First-principles data

* rhombohedral Na$_{3}$InCl$_{6}$ (space group R3, rhombohedral), magnesium at the sodium position (site 3 of 3), sublattice concentration 1/9: PBEsol+D3(BJ) (remark: doubtful: it includes the strain energy of another functional's geometry) ΔE$_{sub}$ 0.67 eV
* Rh3In3Ga (space group R-3m): N12 (remark: doubtful: it includes the strain energy of another functional's geometry) E$_{form}$ -0.43 eV atom⁻¹